1. NbMo₂Pt [Ama2], (110)-oriented surface, t_film = 10.2 Å: r2SCAN+SOC D(E) averaged from about 0.2 eV below to about 0.2 eV above EF 0.913 states/eV per atom
2. Cu₈Al₃ [C2/m], (100)-oriented surface, t_film = 4.0 Å: vdW-DF3-opt2 (remark: doubtful) D(E) averaged from about 0.2 eV below to about 0.2 eV above EF 0.420 states/eV per atom
3. TiNb2Mo3 [Amm2]: AM05 D(E) averaged from about 0.2 eV below to about 0.2 eV above EF 0.987 states/eV per atom
4. ordered TiIn₀.₅Al₀.₅ [P4/mmm], (110)-oriented surface, t_film = 4.1 Å: v2-sregTM D(E) averaged from about 0.2 eV below to about 0.2 eV above EF 2.141 states/eV per atom
5. ZrNbNiSi2 [C2/m]: r2SCAN-L D(E) averaged from about 0.2 eV below to about 0.2 eV above EF 0.493 states/eV per atom
6. Sc₃Ni₂Ga [P4/mmm], (101)-oriented surface, t_film = 12.0 Å: LDA D(E) averaged from about 0.2 eV below to about 0.2 eV above EF 0.667 states/eV per atom
7. TiSi [Cmmm], (100) surface, 9.0 Å film: HSEsol D(E) averaged from about 0.2 eV below to about 0.2 eV above EF 0.516 states/eV per atom
8. Ni₂HfGe₂ [I4/mmm], (100)-oriented surface, t_film = 3.8 Å: r²SCAN D(E) averaged from about 0.2 eV below to about 0.2 eV above EF 0.619 states/eV per atom
9. MgRh₂Si [Cmcm]: HSE06 D(E) averaged from about 0.2 eV below to about 0.2 eV above EF 0.350 states/eV per atom
10. Ni₈Sb [I4/mmm]: vdW-DF-C09 D(E) averaged from about 0.2 eV below to about 0.2 eV above EF 1.449 states/eV per atom, degree of spin polarisation around EF -39.14 %, largest on-site spin moment 0.274 μB
11. NbMo₆ [R3̄m], (0001)-oriented surface, t_film = 6.4 Å: r²SCAN D(E) averaged from about 0.2 eV below to about 0.2 eV above EF 0.922 states/eV per atom
12. rock-salt ZrN [Fm-3m]: WC D(E) averaged from about 0.2 eV below to about 0.2 eV above EF 0.334 states/eV per atom, average Fermi velocity 10.16 10⁵ m/s